First-principles data

Q: What does GFN1-xTB (tight binding) give for zinc-blende AlP in F-43m (-1% biaxial strain in the (110) plane)?
A: The strain energy is 1.881 meV/atom and the average in-plane normal stress (+ tensile, − compressive) is -1.444 GPa.

Q: What does PET-OMat-S+D3(BJ) (machine-learned potential) give for CaAgSeI in R-3m?
A: The elastic stiffness c44 is 11.25 GPa and the isotropic Poisson ratio (VRH) is 0.297.

Q: What does HSE06 hybrid DFT give for CaCd₃ZnTe₅ in R3m?
A: The calculated direct band gap is 1.749 eV.

Task: estimate the DFT-LDA result for Cs₂H₂S in C2/c.
Answer: wavenumber of the lowest-lying optical phonon at the Brillouin zone centre (negative if imaginary) 27.79 cm⁻¹

Q: What does WC give for chromium monocarbide in Fm3̄m (+0.8% (110) biaxial strain)?
A: The electronic density of states near the Fermi level (within about 0.2 eV) is 1.014 states/eV per atom, the avg. Fermi velocity vF is 2.441 10⁵ m/s, the spin polarization near the Fermi level is 53.22 % and the maximum local spin moment is 1.412 μB.

Task: estimate the optB88-vdW result for ScInNb₂S₈ in P2.
Answer: average volume per atom 22 Å³ per atom

Task: estimate the r2SCAN+D3(BJ) result for cadmium sulphide in P6₃mc (at a pressure of 10 GPa).
Answer: calculated band gap Eg 1.8 eV
As measured, CdS (phase not stated) at ambient pressure has a band gap of 2.4 eV (direct, bulk).

Task: estimate the r2SCAN meta-GGA result for Sc₂Ni₃Rh₃B₄ in Cmmm.
Answer: electronic density of states near the Fermi level (within about 0.4 eV) 0.377 states/eV per atom and frequency of the highest optical mode at Γ in the computed cell 758.0 cm⁻¹

Task: estimate the MS1 result for Mn₃AgAs in P4̄m2.
Answer: calculated band gap Eg 0.0 eV

Task: estimate the r2SCAN meta-GGA result for Na2BiInS4 in P2/m.
Answer: calculated band gap Eg 1.5 eV

Task: estimate the r2SCAN meta-GGA result for CaC₂N₂Se₂ in C2/c (uniaxially strained by +1.2% along [010]) (remark: without LO-TO splitting).
Answer: highest Γ-point phonon frequency 2073 cm⁻¹

Task: estimate the r2SCAN meta-GGA result for MgCuZn in Imma.
Answer: average volume per atom 15 Å³ per atom